Calculated properties

H stripping from AlH₃(N(CH₃)₃)* to AlH₂(N(CH₃)₃)* + H* on Ru(0001) precovered with 9.8 O per nm², slab area 1.02 × 10⁻¹⁴ cm² per cell / rev-vdW-DF2 (remark: this method missed its lab check on clean surfaces' barriers; the layer rearranges into a higher form than its reference, and a lower one may exist) / transition-state destabilisation relative to the clean surface, both energies referenced to the gas (positive = less stable): 1.00 eV